Computed values

hexagonal K<sub>4</sub>NaAuP<sub>2</sub> (P6<sub>3</sub>/mmc) by r²SCAN+rVV10 -> mean Bader basin volume (K) 24.3 Å³, mean Bader basin volume (Na) 12.6 Å³, mean Bader basin volume (Au) 39.1 Å³, mean Bader basin volume (P) 46.0 Å³
monoclinic SrRhCu (C2/m) by r2SCAN meta-GGA -> mean Bader basin volume (Sr) 19.6 Å³, mean Bader basin volume (Rh) 26.7 Å³, mean Bader basin volume (Cu) 17.9 Å³
rhombohedral CsAlH (R-3m) by r²SCAN+rVV10 -> mean Bader basin volume (Cs) 38.9 Å³, mean Bader basin volume (Al) 26.3 Å³, mean Bader basin volume (H) 13.3 Å³
tetragonal HgGaAlSe<sub>4</sub> (I-4) by r²SCAN+rVV10 -> mean Bader basin volume (Hg) 25.7 Å³, mean Bader basin volume (Ga) 14.6 Å³, mean Bader basin volume (Al) 6.4 Å³, mean Bader basin volume (Se) 32.9 Å³
ScAgSi (Pnma) by r2SCAN meta-GGA -> mean Bader basin volume (Sc) 11.6 Å³, mean Bader basin volume (Ag) 19.8 Å³, mean Bader basin volume (Si) 21.7 Å³
monoclinic Au<sub>3</sub>Zn<sub>2</sub>In<sub>2</sub> (C2/m) by r2SCAN meta-GGA -> mean Bader basin volume (Au) 22.4 Å³, mean Bader basin volume (Zn) 13.0 Å³, mean Bader basin volume (In) 20.4 Å³
tetragonal BaAg<sub>2</sub>SnGe (I4mm) by r2SCAN meta-GGA -> mean Bader basin volume (Ba) 27.0 Å³, mean Bader basin volume (Ag) 22.9 Å³, mean Bader basin volume (Sn) 27.9 Å³, mean Bader basin volume (Ge) 24.1 Å³
Sc3Zr2In (Pmc21) by r2SCAN meta-GGA -> mean Bader basin volume (Sc) 14.8 Å³, mean Bader basin volume (Zr) 31.0 Å³, mean Bader basin volume (In) 34.6 Å³
tetragonal RuPd (P4/nmm) by r2SCAN meta-GGA -> mean Bader basin volume (Ru) 13.5 Å³, mean Bader basin volume (Pd) 14.9 Å³
Mg2CuAg5 (Pbam) by r2SCAN meta-GGA -> mean Bader basin volume (Mg) 6.0 Å³, mean Bader basin volume (Cu) 16.4 Å³, mean Bader basin volume (Ag) 21.1 Å³
CaInGaSn (Pmmm) by r2SCAN meta-GGA -> mean Bader basin volume (Ca) 14.0 Å³, mean Bader basin volume (In) 26.7 Å³, mean Bader basin volume (Ga) 25.1 Å³, mean Bader basin volume (Sn) 31.0 Å³
orthorhombic Nb<sub>6</sub>Mo<sub>5</sub>Fe (Immm) by r2SCAN meta-GGA -> mean Bader basin volume (Nb) 15.1 Å³, mean Bader basin volume (Mo) 18.2 Å³, mean Bader basin volume (Fe) 15.2 Å³